First-principles data

O_i near the a-La2O3/a-SiO2 interface, 2.7 Å into amorphous La2O3 from interface 1, bonded to 2 La + 1 O at charge 0 and to 3 La + 1 Si at charge -2 by hybrid DFT (HSE06) (remark: one site in one model; a metastable level; includes a wider rearrangement of the stack; the defect moves or rebonds away from this site; not converged with the cell's size; this method missed its lab check) -> thermodynamic transition level ε(-1/-2) relative to the valence band maximum of amorphous La2O3 1.20 eV, (-1/-2) charge transition level below the CBM of amorphous La2O3 3.52 eV, thermodynamic transition level ε(-1/-2) relative to the valence band maximum of amorphous SiO2 3.30 eV, (-1/-2) charge transition level below the CBM of amorphous SiO2 4.17 eV